Computed values

A two-dimensional (2D) nanosheet of monoclinic Bi2Sb4SeTe8 [#8] (1 monolayer) was studied in HSE06+D3, where its calculated min. direct gap equals 1.348 eV. Neutral silicon on the gold site in hexagonal AuYSi [#187] (36 atoms per supercell, pure elements as reference) was studied in rev-vdW-DF2 (remark: doubtful: it includes the strain energy of another functional's geometry), where its formation energy equals 0.53 eV. Within SevenNet-0 (machine-learned potential), tetragonal tristrontium silicate [#130] is found to have an E_form of -2.99 eV atom⁻¹. Within r2SCAN+rVV10, germanium replacing bismuth in rhombohedral Ru2BiLaO6 [#146] (substitution level 1/4) (remark: doubtful: the average over energy may be far from the value at the Fermi level itself, and can even change the other way) is found to have a near-Fermi-level density of states (DOS, window half-width ≈ 0.4 eV) of 0.714 states/eV per atom. Within WC, a neutral Ni vacancy (site 1 of 5) in LaScNi10 [Pmmm] (24-atom cell) is found to have a near-Fermi-level density of states (DOS, window half-width ≈ 0.4 eV) of 1.287 states/eV per atom, a spin polarization ratio near the Fermi energy of -26.54 %, a net spin magnetization integrated over the cell of 4.686 μB and a maximum site-projected spin moment of 0.326 μB. The (100) surface of LaPtGa2Al [Imm2] (12.8 Å film) was studied in rev-vdW-DF2, where its near-Fermi-level density of states (DOS, window half-width ≈ 0.2 eV) equals 0.584 states/eV per atom. Within PBEsol, a neutral vacant indium site in cubic InIr2Sc [#225] (32 atoms per supercell, pure elements as reference) is found to have a formation energy of 3.54 eV. a (100)-oriented tetragonal Ac2MgO4 surface [#139] (5.9-Å-thick slab) was studied in SOGGA, where its electron affinity equals 2.01 eV. Within r2SCAN, the (110) surface of Tl2RuCl2Br4 [C2/m] (17.0 Å film) is found to have an ionization potential of 6.09 eV. Within HSE06, a (110)-oriented cubic GaPdBa surface [#198] (9.6-Å-thick slab) is found to have an E_vac − EF of 2.24 eV. Within r2SCAN+SOC, aluminum replacing gallium in tetragonal Ga2IrTi5 [#139] (12.5% Al-doped) is found to have a near-Fermi-level density of states (DOS, window half-width ≈ 0.4 eV) of 0.774 states/eV per atom. Within PET-OMat-S (machine-learned potential), a (11-20)-oriented trigonal MoW2Ta3 surface [#156] (6.8-Å-thick slab) is found to have a surface energy γ of 2.69 J m-2.